DFT results

Ru(Me-amd)2(CO)2 adsorbed on Ru(0001) precovered with 4.4 C2H5 per nm², 1.59 nm² cell, Me-amd: N,N'-dimethylacetamidinate by rev-vdW-DF2 (remark: the layer rearranges into a higher form than its reference, and a lower one may exist; the search may have missed a lower arrangement of the layer) -> shortest Ru(adsorbate)–Ru(surface) bond length 2.78 angstrom, shortest interfacial N–Ru bond, adsorbate N to surface Ru 2.24 angstrom, shortest interfacial C–Ru bond, adsorbate C to surface Ru 2.04 angstrom, shortest interfacial O–Ru bond, adsorbate O to surface Ru 2.14 angstrom, maximum Ru-N bond length within the adsorbate 2.23 angstrom, maximum C-N bond length within the adsorbate 1.48 angstrom